Task: estimate the HSE06 ΔSCF on r2SCAN+rVV10 geometries result for a Cl atom (in a molecule with no bond to the surface; bonded to 2 F) of intact adsorbed ClF3 on HfO₂(1̄11) (monoclinic, fluorinated, F coverage 18.3 nm⁻²) (coverage 0.76 × 10¹⁴ cm⁻²) (remark: not checked against measurements; the surface is metastable, as it has a lower form; partly dissociated, with a bond stretched by over 18%; a bond of the surface opens; less sure, as electrons probably drifted into a level that the hole pulls down; a charge-transfer final state, so the main line may lie higher; functionals disagree widely).
Answer: core-level Cl 2p3/2 binding-energy shift (relative to Cl bonded to 3 F in gaseous ClF3) -0.02 eV

Q: What does PBEsol ΔSCF on r2SCAN+rVV10 geometries give for a Cl atom (bonded to 2 Cu of the surface) of the adsorbed product of the step MoO2Cl2 → MoO2Cl* + Cl* on bare Cu(110) (coverage 0.93 per nm²) (remark: not checked against measurements; not fully relaxed in its magnetic state; the product may have lower forms)?
A: The core-level Cl 2p3/2 binding-energy shift (relative to Cl bonded to Mo in gaseous MoO2Cl2, after adding the adsorbate-free surface's work function) is -3.89 eV.

Task: estimate the PBEsol ΔSCF on r2SCAN+rVV10 geometries result for a Cl atom (bonded to Hf, and to Mo of the surface) of intact adsorbed HfCp2Cl2 on (110) surface of molybdenum with a 2×1 superstructure of oxygen in threefold hollows at half-monolayer coverage (coverage 0.89 × 10¹⁴ cm⁻²) (remark: not checked against measurements).
Answer: core-level Cl 2p3/2 binding-energy shift (relative to Cl bonded to Hf in gaseous HfCp2Cl2, after adding the adsorbate-free surface's work function) -0.29 eV

Q: What does PBEsol ΔSCF on r2SCAN+rVV10 geometries give for a Cl atom (bonded to Ta, and to Ir of the surface; one of 4 alike) of intact adsorbed TaCl5 on bare (111)-oriented iridium surface (coverage 0.98 × 10¹⁴ cm⁻²) (remark: not checked against measurements)?
A: The core-level Cl 2p3/2 binding-energy shift (relative to Cl bonded to Ta in gaseous TaCl5, a mean over 5 such atoms, after adding the adsorbate-free surface's work function) is -1.97 eV.

Task: estimate the PBEsol ΔSCF on r2SCAN+rVV10 geometries result for a Cl atom (bonded to 2 In of the surface) of reacted Cl2 (split into Cl (on O) and Cl (on In)) on bare bixbyite In2O3(111) (coverage 0.56 per nm²) (remark: not checked against measurements; other products may be lower).
Answer: core-level Cl 2p3/2 binding-energy shift (relative to Cl bonded to Cl in gaseous Cl2) -4.37 eV

Task: estimate the PBEsol ΔSCF on r2SCAN+rVV10 geometries result for a Cl atom (bonded to Mo, and to Ta of the surface; Cl-Mo 2.56 Å, Cl-surface Ta 2.46 Å; one of 2 alike) of intact adsorbed MoOCl4 on clean c-TaN(100) with a distorted structure (coverage 0.65 × 10¹⁴ cm⁻²) (remark: not checked against measurements; the thin slab distorts; the surface is metastable, as it has a lower form; partly dissociated, with a bond stretched by over 18%; the slab is probably too thin, so it may be 0.4 eV off; at best metastable, as a reacted form is lower).
Answer: core-level Cl 2p3/2 binding-energy shift (relative to Cl bonded to Mo in gaseous MoOCl4, after adding the adsorbate-free surface's work function) -3.37 eV

Task: estimate the PBEsol ΔSCF on r2SCAN+rVV10 geometries result for a Cl atom (bonded to Cl) of intact adsorbed Cl2 on clean (101̄0)-oriented GaN surface (coverage 1.01 × 10¹⁴ cm⁻²) (remark: not checked against measurements; at best metastable, as a reacted form is lower; less sure, as electrons probably drifted into a level that the hole pulls down).
Answer: core-level Cl 2p3/2 binding-energy shift (relative to Cl bonded to Cl in gaseous Cl2) -5.35 eV

Task: estimate the PBEsol ΔSCF on r2SCAN+rVV10 geometries result for a Cl atom (in AlCl2; bonded to Al; one of 2 alike) of the adsorbed product of the step N-H* + AlCl3 → N-AlCl2* + HCl on α-cristobalite SiO₂(101) with a surface NH₂ density of 4.9 nm⁻² (coverage 0.61 × 10¹⁴ cm⁻²) (remark: not checked against measurements; one of several forms of this termination; the surface is metastable, as it has a lower form; the product may have lower forms).
Answer: core-level Cl 2p3/2 binding-energy shift (relative to Cl bonded to Al in gaseous AlCl3) -3.05 eV

Q: What does PBEsol ΔSCF on r2SCAN+rVV10 geometries give for a Cl atom (in Cl3Si; bonded to Si) of reacted SiCl4 (split into Cl3Si (on O and Ti) and Cl (on Ti)) on bare anatase TiO2(101) (coverage 0.86 per nm²) (remark: not checked against measurements; other products may be lower)?
A: The core-level Cl 2p3/2 binding-energy shift (relative to Cl bonded to Si in gaseous SiCl4) is -1.22 eV.

Q: What does PBEsol ΔSCF on r2SCAN+rVV10 geometries give for a Cl atom (bonded to Si of the surface) of reacted BCl3 (split into BCl2 (on Si) and Cl (on Si)) on adsorbate-free Si(111) (2×2) surface with adatoms and rest atoms (coverage 0.65 × 10¹⁴ cm⁻²) (remark: not checked against measurements; the real surface's full reconstruction is left out; other products may be lower)?
A: The core-level Cl 2p3/2 binding-energy shift (relative to Cl bonded to B in gaseous BCl3) is -2.88 eV.

Task: estimate the PBEsol ΔSCF on r2SCAN+rVV10 geometries result for a Cl atom (bonded to 3 W of the surface) of reacted SiCl2 (split into ClSi (on W) and Cl (on W)) on bare (110)-oriented tungsten surface (coverage 0.88 × 10¹⁴ cm⁻²) (remark: not checked against measurements; other products may be lower).
Answer: core-level Cl 2p3/2 binding-energy shift (relative to Cl bonded to Si in gaseous SiCl2, after adding the adsorbate-free surface's work function) -1.57 eV

Q: What does r2SCAN ΔSCF on r2SCAN+rVV10 geometries give for a Cl atom (bonded to Nb; accepting 2 H bonds from N; one of 5 alike) of intact adsorbed NbCl5 on NH₂- and NH-covered beta-phase Si₃N₄(0001) (6.0 and 6.0 per nm², respectively) (coverage 0.67 × 10¹⁴ cm⁻²) (remark: not checked against measurements; less sure, as electrons probably drifted into a level that the hole pulls down)?
A: The core-level Cl 2p3/2 binding-energy shift (relative to Cl bonded to Nb in gaseous NbCl5, a mean over 5 such atoms) is -2.76 eV and the final-state (screening) part of the Cl 2p3/2 shift (relative to Cl bonded to Nb in gaseous NbCl5, a mean over 5 such atoms) is -1.11 eV.

Q: What does all-electron r2SCAN ΔSCF on r2SCAN+rVV10 geometries give for a Cl atom (bonded to W; one of 4 alike) of gaseous tetrachlorooxotungsten (WOCl4) (in the isolated-molecule limit) (remark: its lab check passed, but lacked some of these elements)?
A: The core-level Cl 2p3/2 binding-energy shift (relative to Cl bonded to H in gaseous HCl) is -1.35 eV.

Q: What does r2SCAN ΔSCF on r2SCAN+rVV10 geometries give for a Cl atom (bonded to P; one of 3 alike) of intact adsorbed PCl3 on O(2×2)/Ru(0001) surface with hcp-site O at 1/4 ML coverage (coverage 0.99 × 10¹⁴ cm⁻²) (remark: not checked against measurements; at best metastable, as a reacted form is lower)?
A: The core-level Cl 2p3/2 binding-energy shift (relative to Cl bonded to P in gaseous PCl3, after adding the adsorbate-free surface's work function) is -2.12 eV, the initial-state part of the Cl 2p3/2 shift (relative to Cl bonded to P in gaseous PCl3, after adding the adsorbate-free surface's work function) is 0.29 eV and the final-state (screening) part of the Cl 2p3/2 shift (relative to Cl bonded to P in gaseous PCl3, after adding the adsorbate-free surface's work function) is -2.41 eV.

Task: estimate the RPBE ΔSCF on r2SCAN+rVV10 geometries result for a Cl atom (bonded to Si of the surface) of reacted WOCl4 (split into Cl2OW (on Co and Si), Cl (on Si) and Cl (on Co and Si)) on Si-terminated bare CoSi₂(111) surface (outermost trilayer Si-Co-Si) (coverage 0.91 × 10¹⁴ cm⁻²) (remark: not checked against measurements; other products may be lower).
Answer: core-level Cl 2p3/2 binding-energy shift (relative to Cl bonded to W in gaseous WOCl4, after adding the adsorbate-free surface's work function) -1.77 eV

Task: estimate the r2SCAN ΔSCF on r2SCAN+rVV10 geometries result for a Cl atom (bonded to 3 Ti of the surface; one of 2 alike) of reacted HfCl4 (split into Cl2Hf (on Ti) and 2 × Cl (on Ti)) on bare Ti(0001) (coverage 0.84 per nm²) (remark: not checked against measurements; other products may be lower).
Answer: core-level Cl 2p3/2 binding-energy shift (relative to Cl bonded to Hf in gaseous HfCl4, after adding the adsorbate-free surface's work function) -1.95 eV, initial-state part of the Cl 2p3/2 shift (relative to Cl bonded to Hf in gaseous HfCl4, after adding the adsorbate-free surface's work function) 0.78 eV and final-state (screening) part of the Cl 2p3/2 shift (relative to Cl bonded to Hf in gaseous HfCl4, after adding the adsorbate-free surface's work function) -2.73 eV

Q: What does PBEsol ΔSCF on r2SCAN+rVV10 geometries give for a Cl atom (in Cl3Hf; bonded to Hf; Cl-Hf 2.38 Å; one of 2 alike) of the adsorbed product of the step S-H* + HfCl4 → S-HfCl3* + HCl on Ge(100)-(2×1), with one SH and one H on each dimer, and every SH on the same side of the row (coverage 0.78 per nm²) (remark: not checked against measurements; the product may have lower forms)?
A: The core-level Cl 2p3/2 binding-energy shift (relative to Cl bonded to Hf in gaseous HfCl4) is -2.56 eV.

Task: estimate the r2SCAN ΔSCF on r2SCAN+rVV10 geometries result for a Cl atom (bonded to Ta, and to Al of the surface; Cl-Ta 2.46 Å, Cl-surface Al 2.59 Å) of intact adsorbed TaCl5 on bare Al(111) (coverage 0.91 per nm²) (remark: not checked against measurements).
Answer: core-level Cl 2p3/2 binding-energy shift (relative to Cl bonded to Ta in gaseous TaCl5, a mean over 5 such atoms, after adding the adsorbate-free surface's work function) -3.53 eV, initial-state part of the Cl 2p3/2 shift (relative to Cl bonded to Ta in gaseous TaCl5, a mean over 5 such atoms, after adding the adsorbate-free surface's work function) -1.06 eV and final-state (screening) part of the Cl 2p3/2 shift (relative to Cl bonded to Ta in gaseous TaCl5, a mean over 5 such atoms, after adding the adsorbate-free surface's work function) -2.47 eV

Q: What does PBEsol ΔSCF on r2SCAN+rVV10 geometries give for a Cl atom (in Cl4Ta; bonded to Ta, and to Co of the surface; one of 2 alike) of the adsorbed product of the step TaCl5 → TaCl4* + Cl* on bare (0001)-oriented cobalt surface (coverage 1.19 × 10¹⁴ cm⁻²) (remark: not checked against measurements; the product may have lower forms)?
A: The core-level Cl 2p3/2 binding-energy shift (relative to Cl bonded to Ta in gaseous TaCl5, a mean over 5 such atoms, after adding the adsorbate-free surface's work function) is -2.10 eV.

Q: What does r2SCAN ΔSCF on r2SCAN+rVV10 geometries give for a Cl atom (bonded to Ti of the surface) of the adsorbed product of the step SiCl3* → SiCl2* + Cl* (earlier: Si2Cl6 dissociates at its bond to SiCl3; SiCl3 = trichlorosilyl) on clean (100)-oriented TiN surface (coverage 0.86 × 10¹⁴ cm⁻²) (remark: not checked against measurements; the program warned about the relaxation's electronic state; the product may have lower forms)?
A: The core-level Cl 2p3/2 binding-energy shift (relative to Cl bonded to Si in gaseous Si2Cl6, after adding the adsorbate-free surface's work function) is -5.86 eV, the initial-state part of the Cl 2p3/2 shift (relative to Cl bonded to Si in gaseous Si2Cl6, after adding the adsorbate-free surface's work function) is -3.49 eV and the final-state (screening) part of the Cl 2p3/2 shift (relative to Cl bonded to Si in gaseous Si2Cl6, after adding the adsorbate-free surface's work function) is -2.37 eV.

Task: estimate the HSE06 ΔSCF on r2SCAN+rVV10 geometries result for a Cl atom (in Cl3Hf; bonded to Hf; one of 3 alike) of the adsorbed product of the step C-H* + HfCl4 → C-HfCl3* + HCl on diamond(111), with one H on each top C atom (coverage 1.14 per nm²) (remark: not checked against measurements; the product may have lower forms).
Answer: core-level Cl 2p3/2 binding-energy shift (relative to Cl bonded to Hf in gaseous HfCl4) -2.33 eV

Q: What does r2SCAN ΔSCF on r2SCAN+rVV10 geometries give for a Cl atom (in ClW; bonded to W) of reacted WCl5 (split into ClW (on Ta) and 4 × Cl (on Ta)) on bare (110)-oriented tantalum surface (coverage 0.81 × 10¹⁴ cm⁻²) (remark: not checked against measurements; other products may be lower)?
A: The core-level Cl 2p3/2 binding-energy shift (relative to Cl bonded to H in gaseous HCl, after adding the adsorbate-free surface's work function) is -4.29 eV, the initial-state part of the Cl 2p3/2 shift (relative to Cl bonded to H in gaseous HCl, after adding the adsorbate-free surface's work function) is -0.52 eV and the final-state (screening) part of the Cl 2p3/2 shift (relative to Cl bonded to H in gaseous HCl, after adding the adsorbate-free surface's work function) is -3.77 eV.

Q: What does CCSD(T) with a fixed core hole on r2SCAN+rVV10 geometries give for a Cl atom (bonded to Si; one of 2 alike) of gaseous dichlorodimethylsilane (SiMe2Cl2) (in the isolated-molecule limit)?
A: The core-level Cl 2p3/2 binding-energy shift (relative to Cl bonded to H in gaseous HCl) is -1.46 eV.

Q: What does r2SCAN ΔSCF on r2SCAN+rVV10 geometries give for a Cl atom (bonded to Hf; Cl-Hf 2.41 Å) of intact adsorbed HfCl4 on fluorinated wurtzite ZnO(101̄0) with 11.9 F per nm² (coverage 0.75 × 10¹⁴ cm⁻²) (remark: not checked against measurements; the surface is metastable, as it has a lower form; at best metastable, as a reacted form is lower; a bond of the surface opens)?
A: The core-level Cl 2p3/2 binding-energy shift (relative to Cl bonded to Hf in gaseous HfCl4) is -0.50 eV, the initial-state part of the Cl 2p3/2 shift (relative to Cl bonded to Hf in gaseous HfCl4) is 0.72 eV and the final-state (screening) part of the Cl 2p3/2 shift (relative to Cl bonded to Hf in gaseous HfCl4) is -1.22 eV.

Q: What does r2SCAN ΔSCF on r2SCAN+rVV10 geometries give for a Cl atom (bonded to Al, and to Al of the surface) of intact adsorbed AlMe2Cl on AlN(0001) with 0.75 F per top-layer Al atom (coverage 1.00 × 10¹⁴ cm⁻²) (remark: not checked against measurements; the slab has an unscreened polarization field; at best metastable, as a reacted form is lower; a bond of the surface opens)?
A: The core-level Cl 2p3/2 binding-energy shift (relative to Cl bonded to Al in gaseous AlMe2Cl) is 0.86 eV, the initial-state part of the Cl 2p3/2 shift (relative to Cl bonded to Al in gaseous AlMe2Cl) is 2.25 eV and the final-state (screening) part of the Cl 2p3/2 shift (relative to Cl bonded to Al in gaseous AlMe2Cl) is -1.39 eV.

Q: What does HSE06 ΔSCF on r2SCAN+rVV10 geometries give for a Cl atom (bonded to 2 Zr of the surface) of reacted SiMeCl3 (split into CH3Cl2Si (on O and Zr) and Cl (on Zr)) on pristine (1̄11) facet of m-ZrO₂ (coverage 0.75 × 10¹⁴ cm⁻²) (remark: not checked against measurements; other products may be lower)?
A: The core-level Cl 2p3/2 binding-energy shift (relative to Cl bonded to Si in gaseous SiMeCl3) is -2.91 eV.